DFT results

an excess Ge atom in non-crystalline Si4O5N2 (Fermi level at mid-gap) was studied in PBEsol on r2SCAN geometries (remark: not checked against measurements; a learned potential made the glass; no lower charge was tried), where its most stable charge state equals 0.00 e.
diffusion of the interstitial O along the coincidence interface of RuAl(110) with O-terminated α-quartz SiO2(0001) (matched at 10:6 surface cells, rotated by 0°, SiO2 strained by 1.1% and -1%) was studied in DFT (PBEsol) (remark: the same calculation in r2SCAN missed its lab check; an idealized interface; not relaxed in its magnetic state; the interface was relaxed in a higher electronic state), where its migration barrier (along [001]) equals 2.35 eV, its migration barrier (along [1-10]) equals 2.03 eV, its migration barrier in the easiest direction minus the bulk's equals 0.65 eV and its migration barrier in the easiest direction minus the bulk's, plus the segregation energy equals -2.50 eV.
Within r2SCAN with HSE06 band edges, Ca on Y's site in orthorhombic YF3 [Pnma] (with the pure elements as reservoirs) (remark: not checked against measurements) is found to have a formation energy with Fermi level in mid gap of 2.29 eV and a most stable charge with Fermi level in mid gap of -1 e.
The removal of one surface atom as SiCl4(g) on Cl/Si(111), coverage 7.8 Cl nm⁻², adsorbed on the clean 2×2 adatom/rest-atom reconstruction (1.53 nm² cell) was studied in r2SCAN+rVV10 (remark: not checked against measurements; a rebuilt layer, which a real surface needn't reach; an upper bound), where its removal energy (at the easiest site found, with any ligands taken from the surface) equals 3.66 eV.
Within hybrid DFT (HSE06), a K(i) center in YAG (Al5O12Y3) [Ia-3d] (remark: a lower state may be missing; a further charge may be stable; this method missed its lab check) is found to have a highest stable charge of 1 e and a lowest stable charge of 0.00 e.
Y-doped antipolar orthorhombic Pbca HfO2 with 6.25% Y on the cation sites and 1.56% charge-compensating O vacancies on the O sites (clamped to the polar phase's (111) plane at +1% biaxial strain, in its own lowest orientation, one quasi-random Hf30Y2O63 cell) was studied in DFT (r2SCAN) (remark: not checked against measurements), where its energy relative to the polar Pca21 film equals -10.3 meV per formula unit.
oxygen-vacancy–fluorine complex near the interface of an amorphous Al2O3 film on amorphous SiO2 (5.2 Å into the amorphous Al2O3 from interface 1) was studied in DFT (r2SCAN) (remark: one site in one model; shallow levels aren't counted; includes a wider rearrangement of the stack), where its stable charge with the Fermi level at the VBM of amorphous Al2O3 equals 1 e and its stable charge with the Fermi level at the CBM of amorphous Al2O3 equals -1 e.
Within PBE0-D3(BJ)/SMD//B3LYP-D4, aqueous-phase scission of the tantalum–oxygen bond in TaO(OH)2-OTaO(OH)2 (a molecular model for Ta2O5) by H3PO4 (3 further explicit waters, etchant at 1 mol/L, a path on which the metal first binds the new group) (remark: this method missed its lab check; includes the metal's uptake of water; the metal may hold too few waters; forms with a further bridge, which can be much lower, were left out) is found to have a Gibbs energy of the first intermediate relative to the separated reactants (with the bond whole and a new group other than water on the metal, 25 °C) of -100.3 kJ/mol, a Gibbs energy of the second transition state relative to the separated reactants (H transfer, 25 °C) of -70.5 kJ/mol and a Gibbs energy of the third transition state relative to the separated reactants (Ta-O breaks, 25 °C) of -45.7 kJ/mol.
Within DFT (r2SCAN), an O atom (bonded to 1 In and 2 Ga; 3.31 Å from the defect) at an O vacancy holding two H (charge 0; as two H on metals; the missing O was bonded to 1 In and 2 Ga; nearest metals Ga at 1.9 Å, Ga at 2.0 Å, In at 2.5 Å, In at 3.1 Å and In at 3.3 Å) in amorphous InGaO_x (In/Ga = 2/1) (remark: not checked against measurements; a learned potential made the glass; with the core hole its sign may differ) is found to have an initial-state O 1s binding-energy shift (relative to its element's mean in the defect-free film) of 0.10 eV and an initial-state O 1s binding-energy shift (relative to the same atom without the defect) of 0.09 eV.
the aqueous cleavage of the Al-O bond of Al(OH)2(H2O)-OSi(OH)3 (a cluster model of a silicate of Al) by H2O2 (keeping its O-O bond) (3 further explicit waters, etchant at 1 mol/L, a path on which the metal first binds the new group) was studied in r2SCAN-D4/SMD//B3LYP-D4 (remark: this method missed its lab check; includes the metal's uptake of water; the metal may hold too few waters; forms with a further bridge, which can be much lower, were left out), where its Gibbs energy of the third transition state relative to the separated reactants (H transfer, 25 °C) equals 15.6 kJ/mol.
Within DD-PBE0 on HSE06 geometries, Al on Ga's site next to Mn on Ga's site in wurtzite GaN [P63mc] (charge 0, spin 2, about Cs symmetry, nucleus: Mn with 4 N at 1.95 to 2.02 Å, part of the defect and with the most spin) (remark: not checked against measurements) is found to have a quadrupole coupling eQVzz/h of ⁵⁵Mn of -47.4 MHz.
Within optB88-vdW//rev-vdW-DF2, the reaction Rh(MeCp)* + H* → Rh* + MeCpH* on Rh(100) (MeCpH: 1-methylcyclopentadiene) (remark: the same calculation in rev-vdW-DF2 missed its lab check; a ligand is bound by another atom than usual; an adsorbate's ring lies on the surface, and has nearly left its metal; the saddle is only one stage's, and another may be higher; the barrier may be far too high, as the path may not begin at the reactant's lowest pose; DFT didn't follow the whole path) is found to have an activation barrier from the separately adsorbed reactants of 1.41 eV.
An O atom (bonded to 3 In and 1 Zn; 3.51 Å from the defect) at an O vacancy (charge +2; the missing O was bonded to 2 In and 1 Zn; nearest metals Zn at 2.2 Å, In at 2.6 Å, In at 2.6 Å, Zn at 2.9 Å and In at 3.1 Å) in amorphous 3:1:2 indium-gallium-zinc oxide was studied in LAK on r2SCAN geometries (remark: such values missed their lab check; a learned potential made the glass), where its quadrupole coupling C_Q of ¹⁷O equals -1.56 MHz.
Within r2SCAN+rVV10 on rev-vdW-DF2 geometries, an ordered monolayer of the amine C6H7N (R-NH2 → RNH2*, R = phenyl) on bare wurtzite ZnO(10-10) (remark: this kind of calculation missed its lab check) is found to have a packing density with the lowest energy per molecule (out of 2.39, 2.98 and 3.98) of 2.39 molecules/nm².
Within DFT (r2SCAN), an O atom (bonded to 3 In and 1 Zn; to 3 In without the defect; 3.94 Å from the defect) at interstitial H (charge -1; as H on metal; nearest metals In at 1.9 Å, In at 1.9 Å, In at 2.5 Å, In at 3.1 Å and In at 3.4 Å) in amorphous InZnO_x (In/Zn = 2/1) (remark: such values missed their lab check; a learned potential made the glass; the structure isn't a minimum in HSE06; usually not the lowest form at this charge; includes a lasting rearrangement of the glass) is found to have a quadrupole coupling C_Q of ¹⁷O of 4.24 MHz and a field-gradient asymmetry η of 0.62.
[Ca(C6H4O2)(OH)(H2O)5]- in aqueous media (distorted dodecahedral, singlet, ligand bound by 2 phenolic O; ligand, in any protonation state: catecholate) was studied in B3LYP-D4/C-PCM with no outer waters, where its O-H bond length of the most positive H equals 0.969 Å, its zero-point energy equals 571.2 kJ/mol and its coordination number of Ca equals 8.
Within HSE06 ΔSCF on r2SCAN+rVV10 geometries, an O atom (in CH3O3Zn; bonded to O and Zn; accepting an H bond from O) of the adsorbed product of the step O-ZnMe* + O3 → O-Zn(OOOMe)* (earlier: ZnMe2 binds at O-H and loses Me as CH4) on (101) face of alpha-cristobalite SiO2 carrying 4.9 hydroxyls per square nanometre as single silanols (coverage 0.61 per nm²) (remark: not checked against measurements; the product may have lower forms; less sure, as electrons probably drifted into a level that the hole pulls down) is found to have a core-level O 1s binding-energy shift (relative to O bonded to O in gaseous O3) of -3.71 eV.
Within TASK on r2SCAN geometries, Cd-doped BAs (F-43m, 6.25% of B sites substituted, 2.3×10²¹ cm⁻³) (periodic array of neutral dopants, at the undoped r2SCAN lattice, no spin-orbit coupling) (remark: not checked against measurements) is found to have a dopant scattering potential for holes (rms matrix element times cell volume, between states 0.93 Å⁻¹ apart and 0.52 eV from the band edge) of 180 eV Å³.
Within DFT (r2SCAN), an O atom (bonded to 2 In and 1 Ga; 2.94 Å from the defect) at an O vacancy holding one H (charge -1; as H on metal; the missing O was bonded to 3 In and 1 Ga; nearest metals Ga at 1.6 Å, In at 1.8 Å, In at 2.3 Å, In at 2.7 Å and In at 3.4 Å) in amorphous 3:1:1 indium-gallium-zinc oxide (remark: such values missed their lab check; a learned potential made the glass; metals trap two of the electrons, and in HSE06 such forms are almost never as stable as charge +1) is found to have a quadrupole coupling C_Q of ¹⁷O of 5.63 MHz and a field-gradient asymmetry η of 0.76.
the elementary step CHCHCCHC* → CHCHCCH* + C* on NiAl(100) with Al termination was studied in r2SCAN+rVV10//rev-vdW-DF2 (remark: not checked against measurements), where its reaction energy (each species adsorbed separately) equals -0.48 eV.
a regular Si-Si bond with added H near the interface of SiO2 on relaxed Si0.5Ge0.5(001) (0.7 Å into the Si0.5Ge0.5 from interface 2) was studied in hybrid DFT (HSE06) (remark: one site in one model; shallow levels aren't counted; the passivant doesn't stay bonded at the defect), where its stable charge with the Fermi level at the VBM of Si0.5Ge0.5 equals 1 e and its stable charge with the Fermi level at the CBM of Si0.5Ge0.5 equals -1 e.
Within HSE06 on r2SCAN+rVV10 geometries, wurtzite Zn0.67Mg0.33O with Se on 8.33% of the anion sites (stress-free, one quasi-random Zn32Mg16O44Se4 cell, lowest unconstrained path found for polarization reversal in 48 formula units) is found to have a calculated band gap (at the transition state) of 2.8 eV.
Within TASK, an N dangling bond backed by two Si, with the N replaced by O, near the interface of Si3N4 on polar Al0.25Ga0.75N (1.8 Å into the amorphous Si3N4 from interface 2, the N face, (000-1), of Al0.25Ga0.75N against Si3N4) (remark: one site in one model; one charge is only metastable; a nearby site is lower; a lower state of another sort isn't counted; the same calculation in HSE06 missed its lab check) is found to have a transition level above valence band of Al0.25Ga0.75N (0/-1) of 5.03 eV.
Within HISS, a Rh(In) center in bixbyite In2O3 [Ia-3] (on the In site with 6 O neighbours at a mean 2.18 Å, net spin 2 μB at charge +2 and 1 μB at charge +1) (remark: the host itself traps this carrier about as well; this method missed its lab check) is found to have a transition level above valence band (+2/+1) of 0.60 eV and a transition level below conduction band (+2/+1) of 2.95 eV.
an MFM capacitor of P4mm-phase BaTiO3 (001) with its O-terminated IrO2(110) top and bottom electrodes shorted (11 cation planes thick, ending in TiO2, rutile IrO2 strained to fit the film, abrupt single-domain model) was studied in r2SCAN+rVV10 (remark: not checked against measurements), where its lower principal strain of the electrode to fit the film (positive if tensile) equals -1.3 % and its higher principal strain of the electrode to fit the film (positive if tensile) equals -1.3 %.
Within hybrid DFT (HSE06), a Hg(Ge) center in rutile GeO2 [P42/mnm] (charge -1, spin 1/2, about D2h symmetry, nucleus: Hg with 6 O at 2.09 to 2.15 Å, part of the defect and with the most spin) (remark: the isotropic part lacks core polarization) is found to have an isotropic ¹⁹⁹Hg hyperfine coupling a of -1497 MHz and an axial ¹⁹⁹Hg hyperfine coupling b (A∥ = a + 2b) of -185 MHz.
A Pd(i) center in AlAs4In3 [P-43m] (an ordered alloy) was studied in DD-RSH-CAM (remark: a lower state may be missing; this method missed its lab check on levels), where its zero phonon line (electron capture at charge +1) equals 0.99 eV, its relaxation energy (electron capture at charge +1) equals 0.17 eV, its mean phonon energy (electron capture at charge +1) equals 23 meV, its classical barrier to nonradiative capture (electron capture at charge +1) equals 1.00 eV, its emission peak if radiative (electron capture at charge +1) equals 0.82 eV and its emission width at 300 K (electron capture at charge +1) equals 0.23 eV.
The etch step *ZnBr + HBr(g) → *ZnBr-Br + H (on 1 S), where Br is shared with Zn (HBr splitting its H-Br bond; once the site has reacted with 1 HBr) on adsorbate-free zinc-blende ZnS(110) surface (1.22 nm² cell) was studied in ωB97M-V//r2SCAN+rVV10 (remark: not checked against measurements; a higher saddle may lie on the way; the saddle covers only a later part of the step), where its activation barrier (from the start of the path) equals 0.41 eV and its transition-state energy (relative to the separated reactants) equals -0.49 eV.
an isolated Al adatom on strained Cu(111) (in-plane ε_xx = ε_yy = −1.5%) was studied in RPBE (remark: the same calculation in r2SCAN+rVV10 missed its lab check on metal adatoms), where its adsorption energy from the free atom (negative if bound) equals -2.579 eV.
The Si(Al)–Ti(Al) center in wurtzite AlN [P63mc] (charge 0, spin 1, about C1 symmetry, nucleus: Ti with 4 N at 2.06 to 2.18 Å, part of the defect and with the most spin) was studied in DD-PBE0 on HSE06 geometries, where its net spin on the atom (in its Voronoi cell) equals 1.591 electrons.
Within HSE06 on r2SCAN geometries, an O atom (bonded to 3 In and 1 Ga; 3.97 Å from the defect) at interstitial H (charge -1; as a hydroxyl; nearest metals In at 2.6 Å, Zn at 2.6 Å, In at 2.7 Å, Ga at 2.8 Å and Ga at 3.0 Å) in amorphous 3:2:1 indium-gallium-zinc oxide (remark: such values missed their lab check; a learned potential made the glass; it may ionize in a larger cell; metals trap two of the electrons, and in HSE06 such forms are almost never as stable as charge +1) is found to have a quadrupole coupling C_Q of ¹⁷O of 1.79 MHz.
Within rev-vdW-DF2, the SiHI2/CoSi(100) adsorption system (Co/Si-terminated, 3.4 CO/nm² preadsorbed) (1.17 nm² cell) is found to have a net Bader charge on the adsorbate of -0.06 e, a work function change on adsorption of -0.17 eV and a highest harmonic wavenumber of the adsorbate of 1817 cm-1.